First-principles data

We ran BEEF-vdW on Mn substituting for Fe in Fe2PtPdSi2 (space group P4mm) (1 in 8) and found that its electronic density of states near the Fermi level (within about 0.4 eV) is 0.642 states/eV per atom, its spin polarization near the Fermi level is -62.59 %, its net μ_spin per cell is 15.47 Bohr magnetons and its highest spin moment of any atom is 2.549 Bohr magnetons.

When Pd5SeSn (space group P4/mmm, no. 123) is calculated with WC, the electronic density of states near the Fermi level (within about 0.4 eV) is 0.569 states/eV per atom.

When Sn2Cd2PbSeTe4 (space group Cmmm) is calculated with vdW-DF, the electronic density of states near the Fermi level (within about 0.4 eV) is 0.167 states/eV per atom.

When neutral Ni on the Sn site (NiSn) in HfNiRhSn (space group F-43m, no. 216) (32 atoms per supercell) is calculated with rMS-RPBEl, the electronic density of states near the Fermi level (within about 0.4 eV) is 0.718 states/eV per atom.

When neutral Sn on the Ni site (SnNi) in InNi3Se2Sn (space group R-3m, no. 166) (28 atoms per supercell) is calculated with DFT-r2SCAN, the electronic density of states near the Fermi level (within about 0.4 eV) is 0.466 states/eV per atom.

We ran HISS on a neutral Ag vacancy in Ag3Cu4 (space group R3) (28-atom cell) and found that its electronic density of states near the Fermi level (within about 0.4 eV) is 0.224 states/eV per atom.

We ran DFT-HSE06 on Si on the O site (SiO) (site 1 of 2) in hexagonal BaFeO3 (1/18 substitution) and found that its electronic density of states near the Fermi level (within about 0.4 eV) is 0.014 states/eV per atom, its net μ_spin per cell is 22 Bohr magnetons and its highest spin moment of any atom is 4.045 Bohr magnetons.

When Al on the Zn site (AlZn) in HfZn4Zr (space group F-43m, no. 216) (1/16 substitution) is calculated with OFR2, the electronic density of states near the Fermi level (within about 0.4 eV) is 0.930 states/eV per atom.

We ran HISS on vanadium on the Nb site (site 1 of 4) in As3Nb4P3Ta2 (space group Cm, no. 8) (1/12 substitution) and found that its electronic density of states near the Fermi level (within about 0.4 eV) is 0.158 states/eV per atom.

When a (001)-oriented surface of AsTi (space group P2_13, no. 198) (slab thickness = 10.0 Å) is calculated with DFT-PBEsol, the electronic density of states near the Fermi level (within about 0.4 eV) is 0.663 states/eV per atom.

When Zn on the Al site (ZnAl) (8-fold site) in Al3Co2Nb (space group P4/mmm, no. 123) (1/12 substitution) is calculated with DFT-HSE06, the electronic density of states near the Fermi level (within about 0.4 eV) is 0.266 states/eV per atom.

We ran DFT (LDA) on neutral O at an interstitial site (O(i)) in InNScZr2 (space group P4/mmm, no. 123) (30 atoms per supercell) and found that its electronic density of states near the Fermi level (within about 0.4 eV) is 0.618 states/eV per atom.

When Se on the P site (SeP) (site 2 of 3) in AuLa2P4Pd3 (space group C222, no. 21) (1/12 substitution) is calculated with DFT-PBEsol, the electronic density of states near the Fermi level (within about 0.4 eV) is 0.375 states/eV per atom.

When B6C3La2Pu (space group R-3m, no. 166) is calculated with DFT (LDA) (remark: not the ground state), the electronic density of states near the Fermi level (within about 0.4 eV) is 0.692 states/eV per atom, the spin polarization near the Fermi level is 60.83 % and the highest spin moment of any atom is 4.779 Bohr magnetons.

We ran DFT-HSE06 on Pd on the Au site (PdAu) in AuCoSn6 (space group R-3, no. 148) (1/4 substitution) and found that its electronic density of states near the Fermi level (within about 0.4 eV) is 0.385 states/eV per atom.

When Bi on the Sb site (BiSb) in LaMg8Sb6 (space group R-3, no. 148) (1/12 substitution) is calculated with DFT-r2SCAN, the electronic density of states near the Fermi level (within about 0.4 eV) is 0.224 states/eV per atom.

We ran SOGGA11 on Mg substituting for Ti in TiPt7 (space group C2/m) (1 in 4) and found that its electronic density of states near the Fermi level (within about 0.4 eV) is 0.824 states/eV per atom.

When Ti on the Ta site (TiTa) in Mo3TaW2 (space group P4/mmm, no. 123) (1/4 substitution) is calculated with DFT-r2SCAN, the electronic density of states near the Fermi level (within about 0.4 eV) is 0.472 states/eV per atom.

When W on the Y site (WY) in Ca3LaTe8Y3 (space group R-3m, no. 166) (1/6 substitution) is calculated with SCAN+rVV10, the electronic density of states near the Fermi level (within about 0.4 eV) is 0.357 states/eV per atom.

We ran DFT-HSE06 on Cu5Pt6Sb (space group Immm, no. 71) and found that its electronic density of states near the Fermi level (within about 0.4 eV) is 0.290 states/eV per atom.

When Sc4Ag2InAl (space group R-3m) is calculated with DFT-HSE06, the electronic density of states near the Fermi level (within about 0.4 eV) is 0.495 states/eV per atom.

We ran DFT-r2SCAN on the neutral B vacancy (VB) in B6MoZr2 (space group P6/mmm, no. 191) (27 atoms per supercell) and found that its electronic density of states near the Fermi level (within about 0.4 eV) is 0.278 states/eV per atom.

When P on the Te site (PTe) in WC-type TeZr (1/18 substitution) is calculated with DFT-PBEsol, the electronic density of states near the Fermi level (within about 0.4 eV) is 0.338 states/eV per atom.

When Sn on the Sb site (SnSb) in SSb3Te4Y8 (space group R-3m, no. 166) (1/6 substitution) is calculated with DFT-r2SCAN, the electronic density of states near the Fermi level (within about 0.4 eV) is 0.403 states/eV per atom.

We ran AM05 on Fe on the Pt site (FePt) in niggliite (PtSn) (1/16 substitution) and found that its electronic density of states near the Fermi level (within about 0.4 eV) is 0.413 states/eV per atom, its spin polarization near the Fermi level is -13.27 % and its highest spin moment of any atom is 2.111 Bohr magnetons.

We ran DFT-HSE06 on Ag4CoFeSc6 (space group Amm2, no. 38) and found that its electronic density of states near the Fermi level (within about 0.4 eV) is 0.541 states/eV per atom and its mixing energy relative to Sc3CoAg2 and Sc3FeAg2 in the Cmmm structure is -0.016 meV per atom.

When Y substituting for Zr in Be17Zr2 (space group R-3m) (1 in 4) is calculated with r2SCAN+rVV10, the electronic density of states near the Fermi level (within about 0.4 eV) is 0.155 states/eV per atom.

We ran DFT-r2SCAN on As on the Sn site (AsSn) (site 2 of 4) in Ge3Si3Sn4 (space group Imm2, no. 44) (25% As substitution) and found that its electronic density of states near the Fermi level (within about 0.4 eV) is 0.209 states/eV per atom.

We ran DFT-r2SCAN on Lu4S3Se (space group Pm-3m, no. 221) and found that its electronic density of states near the Fermi level (within about 0.4 eV) is 0.391 states/eV per atom, its G_H is 44.55 GPa, its VRH Young's modulus is 117.2 GPa, its mixing energy relative to LuS and LuSe in the Fm-3m structure is 22.13 meV per atom, its Poisson's ratio (Voigt–Reuss–Hill average) is 0.316 and its longitudinal sound speed in the polycrystalline material is 4.264 km/s.

When Al on the Sn site (AlSn) in CuNiSn4 (space group P4/mmm, no. 123) (1/16 substitution) is calculated with SOGGA, the electronic density of states near the Fermi level (within about 0.4 eV) is 0.398 states/eV per atom.

When neutral Ta on the W site (TaW) in Ta5W (space group Cmmm, no. 65) (24 atoms per supercell) is calculated with DFT-PBEsol, the electronic density of states near the Fermi level (within about 0.4 eV) is 1.160 states/eV per atom.

When S7SeSn3Ta (space group P3m1, no. 156) is calculated with rev-vdW-DF2, the electronic density of states near the Fermi level (within about 0.4 eV) is 0.207 states/eV per atom.